DFT results

Task: estimate the r2SCAN+rVV10 result for Li₇NBr₄ (No. 44).
Answer: magnetic moment per atom 0.00 μB per atom

Task: estimate the r2SCAN+rVV10 result for Na3Ba3Bi2Sb (P-62m).
Answer: magnetic moment per atom 0.00 μB per atom